DFT results

Compound; Symmetry; System; Method; Calculated lowest direct bandgap [eV]; experiment
PbMgLi2Se3S; P1; -; N12; 1.104; -
BaSnF6; Fm-3m; -; SCAN; 6.762; -
Al2YScN4; P2/m; -; HSE06; 1.812; -
4H-ZnS; P63mc; +1.2% biaxial strain in the (0001) plane; HSE06; 3.413; unstrained ZnS (4H, P63mc): band gap = 3.85 eV